First-principles data

## Hf₃O₃N₂ (Cm, #8), substitutional sulfur impurity at the nitrogen site, site 2a at 0.82 0 0.06
r²SCAN with HSE06 band edges results
transition level below conduction band (0/-1): 0.73 eV
transition level below conduction band (-1/-2): 0.42 eV

## AgCd2AlO4 (I-42m), Co on Al's site
r²SCAN with HSE06 band edges results
transition level below conduction band (+1/0): 0.15 eV

## La₄Al₂O₉ (P2₁/c, #14), substitutional cobalt impurity at the aluminum site, site 4e at 0.15 0.19 0.62
r²SCAN with HSE06 band edges results
transition level below conduction band (-2/-3): 0.16 eV

## gallium niobate (C2/m, #12), substitutional chlorine impurity at the oxygen site, site 4i at 0.14 0 0.02
r²SCAN with HSE06 band edges results
transition level below conduction band (+1/0): 0.95 eV

## Ba6SnNb4O18 (R-3m), F on O's site, site 18h at 0.16 0.84 0.53
r²SCAN with HSE06 band edges results
remark: further charges may be stable
transition level below conduction band (+1/0): 0.71 eV

## brookite (titania), titanium self-interstitial
r²SCAN with HSE06 band edges results
remark: further charges may be stable
transition level below conduction band (+4/+3): 0.59 eV
transition level below conduction band (+3/+2): 0.51 eV

## β-AgVO3 (Cm), Fe on V's site, site 2a at 0.42 0 0.64
r²SCAN with HSE06 band edges results
remark: further charges may be stable
transition level below conduction band (-1/-2): 0.84 eV

## HgCdO₂ (R-3m, #166), mercury self-interstitial
r²SCAN with HSE06 band edges results
remark: further charges may be stable
transition level below conduction band (+2/0): 0.60 eV

## BaTi₂F₁₀ (C2/c, #15), substitutional niobium impurity at the titanium site
r²SCAN with HSE06 band edges results
remark: further charges may be stable
transition level below conduction band (+1/0): 0.79 eV

## BaTa₂V₂O₁₁ (R-3m, #166), vacancy on the oxygen sublattice, site 9d at 0.5 0 0.5
DD-RSH-CAM results
remark: further charges may be stable; By its imaginary polar vibration the perfect crystal would distort at 0 K, and these numbers are for the undistorted form
transition level below conduction band (+2/+1): 1.70 eV

## Ba₂VN₃ (Cmce, #64), substitutional nickel impurity at the vanadium site
r²SCAN with HSE06 band edges results
transition level below conduction band (0/-2): 0.63 eV

## tetragonal yttrium oxyfluoride, substitutional vanadium impurity at the yttrium site
DD-RSH-CAM results
transition level below conduction band (0/-1): 3.23 eV

## Sr2MgWO6 (I4/m), O vacancy, site 8h at 0.22 0.29 0
DD-RSH-CAM results
remark: further charges may be stable
transition level below conduction band (+1/0): 1.25 eV

## SrBi₂O₆ (P-31m, #162), strontium on the bismuth site
r²SCAN with HSE06 band edges results
remark: further charges may be stable
transition level below conduction band (+1/-2): 0.46 eV

## Pb₅Ti₅O₁₄ (P1, #1), interstitial hydrogen atom
DD-RSH-CAM results
remark: further charges may be stable
transition level below conduction band (+1/0): 0.69 eV

## Bi₂MgO₄ (C2/m, #12), bismuth on the magnesium site
r²SCAN with HSE06 band edges results
remark: further charges may be stable
transition level below conduction band (+1/-3): 0.18 eV

## Ca2BiGaO6 (P21/c), Bi on Ga's site
r²SCAN with HSE06 band edges results
remark: further charges may be stable
transition level below conduction band (+2/+1): 0.26 eV

## Ca4NiO6 (R-3c), interstitial Ni
r²SCAN with HSE06 band edges results
remark: further charges may be stable
transition level below conduction band (+1/0): 0.49 eV

## Sc₁₁Nb₃O₂₄ (P1, #1), scandium self-interstitial
r²SCAN with HSE06 band edges results
remark: further charges may be stable
transition level below conduction band (+3/+2): 0.95 eV
transition level below conduction band (+2/+1): 0.30 eV

## cadmium arsenate (P2₁/c, #14), substitutional carbon impurity at the oxygen site, site 4e at 0.12 0.56 0.11
r²SCAN with HSE06 band edges results
remark: further charges may be stable
transition level below conduction band (+2/+1): 1.04 eV
transition level below conduction band (+1/0): 0.46 eV

## BaNdGaO₄ (P2₁2₁2₁, #19), substitutional vanadium impurity at the gallium site
r²SCAN with HSE06 band edges results
remark: 4f levels left out
transition level below conduction band (-2/-3): 0.72 eV
transition level below conduction band (-3/-4): 0.02 eV

## AgMnO4 (P21/c), Cd on Ag's site
r²SCAN with HSE06 band edges results
remark: further charges may be stable
transition level below conduction band (+1/0): 0.18 eV

## Na₃SbO₃ (I-43m, #217), substitutional carbon impurity at the oxygen site
r²SCAN with HSE06 band edges results
transition level below conduction band (0/-1): 0.89 eV

## AuAlTe2 (P42/m), Al on Te's site
r²SCAN+rVV10 with HSE06 band edges results
remark: further charges may be stable; From another starting structure this defect rearranged the whole cell, so a lower form exists, its energies are upper limits, and its levels may be wrong
transition level below conduction band (-2/-3): 0.21 eV

## PbTi3O7 (P21/m), Ti on Pb's site
r²SCAN with HSE06 band edges results
remark: further charges may be stable
transition level below conduction band (+2/+1): 0.40 eV

## LaSb₃O₉ (Cmcm, #63), substitutional nickel impurity at the antimony site, site 8f at 0 0.38 0.59
r²SCAN with HSE06 band edges results
remark: further charges may be stable
transition level below conduction band (-2/-3): 0.16 eV

## Ag₂HfF₆ (P-62m, #189), substitutional tantalum impurity at the hafnium site
r²SCAN with HSE06 band edges results
remark: further charges may be stable
transition level below conduction band (+1/0): 0.85 eV

## t-tellurium, substitutional arsenic
HSE results
transition level below conduction band (0/-1): 0.60 eV

## double perovskite La₂MgGeO₆, substitutional zirconium impurity at the lanthanum site
r²SCAN with HSE06 band edges results
transition level below conduction band (-2/-3): 0.43 eV

## SbO₂F (Cc, #9), vacancy on the oxygen sublattice, site 4a at 0.07 0.08 0.75
DD-RSH-CAM results
transition level below conduction band (0/-1): 0.08 eV

## double perovskite barium indium niobate, substitutional lanthanum impurity at the barium site
r²SCAN with HSE06 band edges results
remark: further charges may be stable
transition level below conduction band (+1/0): 0.73 eV

## B-niobia (C2/c, #15), substitutional fluorine impurity at the oxygen site, site 8f at 0.11 0.45 0.97
r²SCAN with HSE06 band edges results
remark: further charges may be stable
transition level below conduction band (+1/0): 0.41 eV